ωB97M-V//ωB97X-D3(BJ) gives gaseous BH3(OH2) (name: aquatrihydridoboron) (remark: the ion is at best metastable) a B 2p share of the extra electron's orbital in the fragmented anion of 94 % and a root-mean-square radius of the extra electron's orbital in the fragmented anion of 2.2 Å. ωB97M-V//ωB97X-D3(BJ) predicts that gaseous BCl3(NHMe2) (name: trichloro(dimethylamine)boron) (remark: the ion is at best metastable) has a B 2p share of the extra electron's orbital in the fragmented anion of 35 %, a Cl 3p share of the extra electron's orbital in the fragmented anion of 27 %, a B 2s share of the extra electron's orbital in the fragmented anion of 17 %, a share of the extra electron's orbital in the fragmented anion that lies outside the free atoms' occupied shells of 16 % and a root-mean-square radius of the extra electron's orbital in the fragmented anion of 1.9 Å.